According to PBEsol, Cu replacing Zn (Cu_Zn) in Ca3Ni7Zn2 [C2/m, No. 12] (1 in every 6 substituted) has a substitution energy E_sub of 0.44 eV.
According to HSE06, W substituting for Ta in BaTa2O6 [C2/m] (1 in 12) (remark: doubtful: two programs disagree under PBEsol) has a largest local magnetic moment (spin contribution) of 0.428 Bohr magnetons.
According to BEEF-vdW, As replacing Ge (As_Ge) in BaRh2Ge2 [I4/mmm, No. 139] (doped with 25% arsenic) has a density of electronic states g(E) within roughly 0.4 eV on either side of the Fermi level of 0.468 states/eV per atom.
According to PET-MAD-S 1.6 (machine-learned potential), Ca2Pd6Sb [C2/m, No. 12] has a volume per atom of 19.1 Å³/atom.
According to r²SCAN, Sc4Ni4GaSi3 [P2/m] has a heat of formation of -0.74 eV atom⁻¹.
At the GAM level, WGe2 [I4/mmm, No. 139] shows a density of electronic states g(E) within roughly 0.4 eV on either side of the Fermi level of 0.250 states/eV per atom.
At the MACE-MPA-0 (machine-learned potential) level, MgAlInSnO6 [R3, No. 146] shows a volume per atom of 11.3 Å³/atom.
According to r²SCAN, Ta substituting for U in Ba3UAgS6 [R-3c] (1 in 4) has a substitution energy E_sub of 2.12 eV.
At the HSE06 level, a (100) slab of NbPt6Ni2 (~11 Å thick, indexed on the ordered crystal's axes, outermost Pt replaced by Ir) shows a density of electronic states g(E) within roughly 0.2 eV on either side of the Fermi level of 0.538 states/eV per atom.
According to r2SCAN+D3(BJ)+SOC, CsSnFBr2 [P21/m, No. 11] has a CBM effective mass of 0.57 m_e.
At the r2SCAN+SOC level, Pb replacing Sn (Pb_Sn) (site 3 of 3) in Ca2Ag3AlSn4 [C222, No. 21] (1 in every 12 substituted) (remark: doubtful: it includes the strain energy of another functional's geometry) shows a substitution energy E_sub of 0.39 eV.
According to PBEsol, the (11-20) surface of BaSrF2 [R-3m] (8.8 Å film) has a calculated band gap of 0.00 eV.